Al4N3As (R-3m) was studied in DFT (r2SCAN), where its formation energy per atom equals -0.8 eV per atom.